Computed values

compound	space group	case	theory	result
YCu5Te	P4/mmm	on the lattice of YPd5Te	DFT-LDA	calculated band-gap energy 0.00 eV
MgCdInBi	Pmmm	-1.6% uniaxial strain along [001]	vdW-DF-C09	softest optical mode frequency at q = 0 (negative if unstable) 25.40 cm^-1